First-principles data

δ-MoN (P63mc), +6.75% shear strain between [0001] and [1-100]
functional: DFT (LDA)
remark: doubtful: the cells may differ in a second way, such as a distortion that only some of them made, so their differences needn't come from the stated change
density of states within about 0.4 eV of the Fermi level: 0.421 states/eV per atom